Calculated properties

monoclinic WSr3O6 (P21/c)
functional: r2SCAN
net magnetic moment μ: 0.00 μ_B/atom

multilayer Ti3C2 MXene
functional: r2SCAN
net magnetic moment μ: 0.00 μ_B/atom

orthorhombic ZrBaTe3 (Pnma)
functional: r2SCAN
net magnetic moment μ: 0.00 μ_B/atom

orthorhombic Mo8RhSc15O48 (Fmm2)
functional: r2SCAN
net magnetic moment μ: 0.00 μ_B/atom

trigonal PdCaTeO6 (P-31c)
functional: r2SCAN
net magnetic moment μ: 0.00 μ_B/atom

orthorhombic MoScB2 (Amm2)
functional: r2SCAN
net magnetic moment μ: 0.00 μ_B/atom

hexagonal Sn3Zr5P (P63/mcm)
functional: r2SCAN
net magnetic moment μ: 0.00 μ_B/atom

RbBS3 (P21/c)
functional: r2SCAN+rVV10
net magnetic moment μ: 0.00 μ_B/atom